Ag2SiTe3 [Cm, No. 8], Au_Ag, 1/12 substitution; PET-OMAD-S (machine-learned potential); energy of substitution 0.22 eV
CsKSb3 [Fmmm], Sr substituting for K, 1 in 6; DFT-LDA (remark: doubtful: it includes the strain energy of another functional's geometry); energy of substitution -1.14 eV
CoVO4 [C2/m, No. 12], (100) slab, 16.6 Å slab; r²SCAN+rVV10; surface energy σ 1.34 J/m2
BaMgAl2Si [Imm2, No. 44], (010) slab, 9.2 Å slab; GGA-PBEsol; surface energy σ 0.94 J/m2
Ca3Mg2Ga4 [C2/m, No. 12], V_Ca[0] (11-fold site), 27-atom simulation cell, with respect to the elemental phases; HSE06 hybrid DFT (remark: doubtful: it includes the strain energy of another functional's geometry); defect formation energy 1.68 eV
cubic SrTiO3 [Pm-3m, No. 221], W_Ti, 1/8 substitution; r²SCAN+rVV10; energy of substitution 3.97 eV
Hf5CuZn4 [P4/mmm, No. 123], (110) slab, 9.2 Å slab; r2SCAN meta-GGA; surface energy σ 1.93 J/m2
TiS [I41md, No. 109], Bi_Ti, 1/18 substitution; GGA-PBEsol (remark: doubtful); net spin magnetisation per cell 0.126 Bohr magnetons; maximum atom-resolved spin moment 0.017 Bohr magnetons
La4Po3Te [Pm-3m]; AM05+SOC (remark: doubtful: it includes the strain energy of another functional's geometry); formation energy from the elements -1.22 eV/atom
Fe5Co4Si3 [Imm2, No. 44]; GGA-PBEsol (remark: doubtful); degree of spin polarisation around EF -20.19 %
Na2SrO2 [P-3m1, No. 164], (11-20) slab, 9.4 Å slab; HSE06 hybrid DFT; average nearest-neighbor distance 2.320 Å; extent of the slab's atomic coordinates along the surface normal 7.697 Å; minimum distance between any two atoms 2.207 Å
Y2ZrO5 [C2/c, No. 15], V_Y[0], supercell of 32 atoms; GGA-PBEsol; computed max. energy gap near EF 3.684 eV; computed gap between the highest occupied and lowest unoccupied levels 0.092 eV
Fe5Co3Pd2 [P4/mmm, No. 123], (110) slab, 7.7 Å slab; HSE06 hybrid DFT (remark: doubtful: it includes the strain energy of another functional's geometry); surface energy σ 2.11 J/m2
Ir3Si [I4/mcm, No. 140], Zn_Si, 1/8 substitution; GGA-PBEsol; energy of substitution 2.29 eV
LaGa3Al [I4mm, No. 107], (100) slab, 9.0 Å slab; DFT-LDA (remark: doubtful: it includes the strain energy of another functional's geometry); surface energy σ 0.81 J/m2
CrPt5 [P-62m, No. 189]; r2SCAN meta-GGA; mass per unit volume 18.75 g cm⁻³; average nearest-neighbor distance 2.745 Å; cell length a 4.759 Å; c 4.638 Å; Pt–neighbour distance averaged over the 12 closest atoms 2.779 Å